Calculated properties

LiFeHfSnO6 in R3 by hybrid DFT (HSE06) (remark: not the ground state) → V/N 11.2 Å3/atom
BaZrTiO$_{5}$ in C2/c, #15, on the lattice of BaZrGeO5 by DFT (r2SCAN) → nearest-neighbor distance averaged over all atoms 1.958 angstrom, mean Ti-site bond distance (CN = 4) 1.821 angstrom
In$_{5}$P$_{2}$Sb$_{3}$ in Imm2, #44 by rMS-RPBEl → V/N 31.6 Å3/atom
Na$_{2}$NiO$_{3}$ in C2/m, #12, on the lattice of Na2PdO3 by MACE-MPA-0 (machine-learned potential) → arithmetic mean of the Voigt and Reuss shear moduli 23.21 GPa, Hill-averaged Young's modulus 58.60 GPa, ν$_{VRH}$ 0.262, polycrystalline P-wave velocity 4.458 km s⁻¹, S-wave velocity of the polycrystalline material 2.531 km s⁻¹, Θ$_{D}$ (elastic) 369.4 K